First-principles data

Task: estimate the transition-state theory on r2SCAN+rVV10 result for the reaction BH2* → BH* + H* (decomposition of an adsorbed fragment; the group's H moves to a surface C atom that is bonded to its site) at two bonded surface atoms (Si-BH2 and bare C) on otherwise H-covered (11-20) surface of 4H-SiC (periodic surface cell, 1.07 nm²) (remark: this method missed its lab check on barriers; other bonds change too; the surface rearranged as it relaxed).
Answer: log10 of the rate constant in s⁻¹ from the start of the path at 1100 °C 6.4, log10 of the rate constant in s⁻¹ from the start of the path at 1350 °C 7.4 and log10 of the rate constant in s⁻¹ from the start of the path at 1600 °C 8.2